Ag₂AlGaTe₄ (#82); DFT-PBEsol; bulk modulus B 52 GPa
RbAgF₃ (#221), relaxed from Pm-3m; DFT-r2SCAN; bulk modulus B 69 GPa
Ce₂CuS₄ (#139); SevenNet-0 (machine-learned potential); bulk modulus B 85 GPa
YAlN2 (P4/mmm), at 3 GPa; DFT-PBE; bulk modulus B 186 GPa
half-Heusler yttrium palladium bismuthide; DFT-r2SCAN; bulk modulus B 87 GPa
HfZrN2 (Fdd2); MACE-MPA-0 (machine-learned potential); bulk modulus B 250 GPa
InAlN₂ (#166); DFT-PBEsol; bulk modulus B 215 GPa
Y₄Se₃ (#166); DFT-PBEsol; bulk modulus B 73 GPa
Al₂NP (#156); DFT-PBEsol; bulk modulus B 117 GPa
ilmenite-type zinc tin trioxide; DFT-r2SCAN; bulk modulus B 170 GPa
TaW₄Mo₃ (#65); PET-OMat-S (machine-learned potential); bulk modulus B 264 GPa
half-Heusler MgCuSn; PET-OMAD-S (machine-learned potential); bulk modulus B 67 GPa